Calculated properties

With r²SCAN on HSE06 geometries, we obtain for Al on Zr's site next to Ta on Hf's site in HfZrO4 in Pc (polar orthorhombic phase, Hf and Zr in alternate (001) planes, charge -1, spin 1/2, about C1 symmetry, nucleus: Hf with 7 O at 2.04 to 2.25 Å, 3.49 Å from the atom with the most spin) a net spin on the atom (in its Voronoi cell) of 0.003 electrons.

Calculations on a Ge vacancy near the interface of SiO2 on Si0.75Ge0.25(001) strained to Si (4.7 Å into the Si0.75Ge0.25 from interface 2, at a site bonded to 1 Ge + 3 Si) with DFT-HSE06 (remark: one site in one model; the defect moves or rebonds away from this site; not converged with the cell's size; this method missed its lab check; includes rebonding) yield a vertical level above valence band of Si0.75Ge0.25 (charge -1 to -2) of 1.10 eV, a relaxation energy after the vertical transition (charge -1 to -2) of 0.29 eV, a vertical level above valence band of Si0.75Ge0.25 (charge -2 to -1) of 0.55 eV, a relaxation energy after the vertical transition (charge -2 to -1) of 0.26 eV and a mass-weighted displacement ΔQ between the charge states (-1/-2) of 3.9 amu^½ Å.

Calculations on the etch step (*C)3Si• + HCl(g) → (*C)3SiCl + H(g) (the dangling bond taking Cl from HCl) on (0001) face of 4H-SiC with one hydrogen atom bonded to every surface silicon atom (0.98 nm² supercell) with transition-state theory on rev-vdW-DF2//r²SCAN+rVV10 (remark: r2SCAN+rVV10 missed its lab check on barriers; on the hexagonally stacked one of this polytype's two terraces; semilocal DFT tends to lower or remove radicals' barriers) yield a log10 of the rate of crossing the barrier in s⁻¹ (from the gas at 1 Torr, per free site, 25 °C) of 1.5, a log10 of the rate of crossing the barrier in s⁻¹ (from the gas at 1 Torr, per free site, 250 °C) of 2.3, a log10 of the rate of crossing the barrier in s⁻¹ (from the gas at 1 Torr, per free site, 600 °C) of 2.9 and a log10 of the rate constant of crossing the barrier in s⁻¹ (from the adsorbed state, 25 °C) of 8.0.

With PBEsol on HSE06 geometries, we obtain for aluminum-site iridium (IrAl) in wurtzite aluminum nitride (charge 0, spin 1, about C3v symmetry, nucleus: Al with 4 N at 1.88 to 1.91 Å, 3.21 Å from the atom with the most spin, mean of 3 alike) (remark: the isotropic part lacks core polarization) an isotropic ²⁷Al hyperfine coupling a of 6.73 MHz and an axial ²⁷Al hyperfine coupling b (A∥ = a + 2b) of 0.58 MHz.